Calculated properties

hexagonal Gd2O3 [P-3m1], -3.6% biaxial strain in the (10-10) plane, other dimensions held | PBEsol | softest optical mode frequency at q = 0 (negative if unstable) 114.8 1/cm
HgCd3S2Te2 [P3m1] | PBEsol | softest optical mode frequency at q = 0 (negative if unstable) 18.95 1/cm